{"compound": "Ni2Cu4Al9", "space_group": "P-3m1, no. 164", "system": "neutral vacancy on the Cu sublattice (V(Cu)) (next to 8 Al and 3 Cu), periodic cell with 45 atoms", "method": "LDA", "mean density of states in a window of roughly ±0.4 eV centred on E_F [states/eV per atom]": 0.230}
{"compound": "Mg14YSc", "space_group": "P4/mmm", "system": "In substituting for Mg (next to 8 Mg), 3.57% In", "method": "BEEF-vdW", "mean density of states in a window of roughly ±0.4 eV centred on E_F [states/eV per atom]": 0.544}
{"compound": "IrPdCoNiSi2", "space_group": "Pmm2, no. 25", "method": "PBEsol+SOC", "mean density of states in a window of roughly ±0.4 eV centred on E_F [states/eV per atom]": 0.732}
{"compound": "RuPt4Al2", "space_group": "I4mm, no. 107", "method": "PBEsol", "mean density of states in a window of roughly ±0.4 eV centred on E_F [states/eV per atom]": 0.791}
{"compound": "Ti2Ag3AuGa2", "space_group": "P4mm", "method": "HSE06", "mean density of states in a window of roughly ±0.4 eV centred on E_F [states/eV per atom]": 0.406, "spin polarization near the Fermi level [%]": 4.30, "maximum local spin moment [μB]": 1.052, "E_mix (ref. TiAu2Ga and TiAg2Ga, both P4/mmm) [meV atom⁻¹]": -9.470}
{"compound": "Hf6PtIn2", "space_group": "P-62m, no. 189", "system": "neutral native In interstitial (In(i)), periodic cell with 27 atoms", "method": "PBEsol", "mean density of states in a window of roughly ±0.4 eV centred on E_F [states/eV per atom]": 0.833}
{"compound": "TiNbRu6", "space_group": "P4/mmm, no. 123", "method": "r2SCAN", "mean density of states in a window of roughly ±0.4 eV centred on E_F [states/eV per atom]": 1.126}
{"compound": "Sc3NiAu2", "space_group": "P-3m1", "system": "Pt substituting for Au (site 3 of 3), 25% Pt", "method": "HSE06", "mean density of states in a window of roughly ±0.4 eV centred on E_F [states/eV per atom]": 0.531}
{"compound": "ordered GeS0.5Se0.5", "space_group": "P3m1, no. 156", "system": "Sb dopant on a Se site (Sb(Se)), 1 in every 9 substituted", "method": "rVV10", "mean density of states in a window of roughly ±0.4 eV centred on E_F [states/eV per atom]": 0.122}
{"compound": "Nb3CrAl2C2", "space_group": "P3m1, no. 156", "method": "PBEsol", "mean density of states in a window of roughly ±0.4 eV centred on E_F [states/eV per atom]": 0.481}
{"compound": "CaMgIn", "space_group": "Pnma, no. 62", "system": "neutral vacancy on the Mg sublattice (V(Mg)), periodic cell with 24 atoms", "method": "HSE06", "mean density of states in a window of roughly ±0.4 eV centred on E_F [states/eV per atom]": 0.508}
{"compound": "Cu2RhSe4", "space_group": "P2/m", "system": "neutral Se vacancy (next to 2 Cu and 2 Rh), 28-atom cell", "method": "PBEsol", "mean density of states in a window of roughly ±0.4 eV centred on E_F [states/eV per atom]": 0.412}
{"compound": "Sc2Pd2Sn", "space_group": "R-3m, no. 166", "method": "HSE06", "mean density of states in a window of roughly ±0.4 eV centred on E_F [states/eV per atom]": 0.196}
{"compound": "BaCu2Si", "space_group": "Pmmn, no. 59", "system": "neutral native Si interstitial (Si(i)), periodic cell with 32 atoms", "method": "r2SCAN", "mean density of states in a window of roughly ±0.4 eV centred on E_F [states/eV per atom]": 0.417}
{"compound": "Au3Cu7Ga4", "space_group": "P-1", "system": "neutral Ga vacancy (next to 3 Au and 7 Cu), 28-atom cell", "method": "HSE06", "mean density of states in a window of roughly ±0.4 eV centred on E_F [states/eV per atom]": 0.247}
{"compound": "V2MoFe", "space_group": "P4/mmm, no. 123", "system": "neutral C interstitial defect (C(i)), periodic cell with 32 atoms", "method": "BEEF-vdW", "remark": "doubtful: the average over energy may be far from the value at the Fermi level itself, and can even change the other way", "mean density of states in a window of roughly ±0.4 eV centred on E_F [states/eV per atom]": 0.784}
{"compound": "In2BSb3", "space_group": "I-4m2, no. 119", "method": "HISS", "mean density of states in a window of roughly ±0.4 eV centred on E_F [states/eV per atom]": 0.038}
{"compound": "ScPdGa", "space_group": "P-6m2, no. 187", "system": "neutral Sc-on-Ga antisite defect (Sc(Ga)), periodic cell with 36 atoms", "method": "r2SCAN", "mean density of states in a window of roughly ±0.4 eV centred on E_F [states/eV per atom]": 0.572}
{"compound": "Mg14SiSb", "space_group": "P-6m2, no. 187", "system": "neutral vacancy on the Mg sublattice (V(Mg)) (next to 12 Mg), periodic cell with 32 atoms", "method": "r2SCAN", "mean density of states in a window of roughly ±0.4 eV centred on E_F [states/eV per atom]": 0.363}
{"compound": "V4GaSi", "space_group": "P4/mmm", "method": "MS-PBEl", "mean density of states in a window of roughly ±0.4 eV centred on E_F [states/eV per atom]": 0.766}
{"compound": "Ta2NbWSe8", "space_group": "Pmm2, no. 25", "method": "vdW-DF-cx", "mean density of states in a window of roughly ±0.4 eV centred on E_F [states/eV per atom]": 0.587}
{"compound": "ordered Ba0.25Ca0.75Al2", "space_group": "R3m, no. 160", "system": "neutral vacancy on the Al sublattice (V(Al)) (site 3 of 4), periodic cell with 48 atoms", "method": "PBEsol", "mean density of states in a window of roughly ±0.4 eV centred on E_F [states/eV per atom]": 0.516}
{"compound": "Sc2InAlC", "space_group": "P4/mmm", "method": "BEEF-vdW", "mean density of states in a window of roughly ±0.4 eV centred on E_F [states/eV per atom]": 0.286}
{"compound": "cubic PdSe2", "system": "Sn dopant on a Pd site (Sn(Pd)), 1 in every 8 substituted", "method": "PBEsol", "mean density of states in a window of roughly ±0.4 eV centred on E_F [states/eV per atom]": 0.574}
{"compound": "Sc2Hf3Zr3N8", "space_group": "Fmmm, no. 69", "method": "HSE06", "mean density of states in a window of roughly ±0.4 eV centred on E_F [states/eV per atom]": 0.238}
{"compound": "YScSe2", "space_group": "R-3m, no. 166", "method": "OFR2", "mean density of states in a window of roughly ±0.4 eV centred on E_F [states/eV per atom]": 0.572}
{"compound": "Sc6Al2CN", "space_group": "Fm-3m, no. 225", "system": "neutral vacancy on the Al sublattice (V(Al)), periodic cell with 40 atoms", "method": "HSE03", "mean density of states in a window of roughly ±0.4 eV centred on E_F [states/eV per atom]": 0.506}
{"compound": "Zr3Sb4", "space_group": "I4/mmm, no. 139", "method": "r2SCAN", "mean density of states in a window of roughly ±0.4 eV centred on E_F [states/eV per atom]": 0.471}
{"compound": "L12 TiRh3", "system": "Cu dopant on a Rh site (Cu(Rh)), Cu doping level: 8.33%", "method": "HSEsol", "mean density of states in a window of roughly ±0.4 eV centred on E_F [states/eV per atom]": 0.523}
{"compound": "antiperovskite Ca3GeN", "system": "neutral vacancy on the N sublattice (V(N)), periodic cell with 35 atoms", "method": "HSE06", "mean density of states in a window of roughly ±0.4 eV centred on E_F [states/eV per atom]": 0.502}
{"compound": "CrPd14Te", "space_group": "P4/mmm, no. 123", "system": "neutral Cr-on-Pd antisite defect (Cr(Pd)) (site 4 of 5), periodic cell with 32 atoms", "method": "r2SCAN", "mean density of states in a window of roughly ±0.4 eV centred on E_F [states/eV per atom]": 1.056, "spin polarization near the Fermi level [%]": 25.32, "net spin magnetization integrated over the cell [μB]": 9.665, "maximum local spin moment [μB]": 3.440}
{"compound": "Sr3Au2Al7", "space_group": "C2/m, no. 12", "system": "Sn dopant on an Al site (Sn(Al)) (7-fold site), 1 in every 21 substituted", "method": "SG4", "mean density of states in a window of roughly ±0.4 eV centred on E_F [states/eV per atom]": 0.414}